DFT results

Q: What does OFR2 give for VTiO$_3$ [R3c] (remark: not the ground state; doubtful: it includes the strain energy of another functional's geometry)?
A: The energy of mixing from V2O3 and Ti2O3 in the R-3c structure is -26.18 meV/atom.

Task: estimate the OFR2 result for V$_3$TiO$_6$ [R3] (remark: doubtful: it includes the strain energy of another functional's geometry).
Answer: energy of mixing from V2O3 and Ti2O3 in the R-3c structure -16.64 meV/atom